Simulation summary

Ag5Bi2O6 (P-31m), Mn substituting for Ag (3-fold site), 1 in 15; DFT (PBEsol) (remark: doubtful: two programs disagree under PBEsol); largest spin moment on one atom 2.072 μB
Ca4FeO5 (I4/m), (100) surface, 14.7 Å film; r2SCAN meta-GGA; largest spin moment on one atom 3.503 μB
(100)-oriented GdCuS2 surface (P21/c), 12.5 Å film; HSE12s; largest spin moment on one atom 7.039 μB
Cs2MnBr6 (Fm-3m); TASK; largest spin moment on one atom 3.624 μB
orthorhombic perovskite CaZrO3, substitutional carbon impurity at the oxygen site (C_O) (3-fold site), 1 in 24; r2SCAN meta-GGA (remark: doubtful: two programs disagree under PBEsol); largest spin moment on one atom 1.179 μB
Ta2O5 (Pmmn), substitutional chromium impurity at the tantalum site (Cr_Ta), 6.25% Cr; r2SCAN+rVV10 (remark: doubtful: differences from other cells or methods may come from unequal k-meshes, smearings or other settings); largest spin moment on one atom 0.942 μB
LiFeAl2O6 (C2/m); r2SCAN+rVV10 (remark: not the ground state); largest spin moment on one atom 2.559 μB
Cs2MoOF5, film with its surfaces parallel to the (100) planes, about 10 Å thick ({110} on the underlying cubic axes), with Cl for the outermost F; HSE12; largest spin moment on one atom 0.558 μB
KNaRu2O6 (C2/c), (001) surface, 13.7 Å film; r2SCAN meta-GGA (remark: not the ground state); largest spin moment on one atom 0.483 μB
LaCrCl3F3 (Fmm2); optPBE-vdW; largest spin moment on one atom 2.801 μB
FeGaAl (I4mm), (110) surface, 10.7 Å film; r2SCAN meta-GGA; largest spin moment on one atom 2.416 μB
(100)-oriented perovskite InCrO3 surface, 5.4 Å film; r2SCAN meta-GGA (remark: not the ground state); largest spin moment on one atom 2.458 μB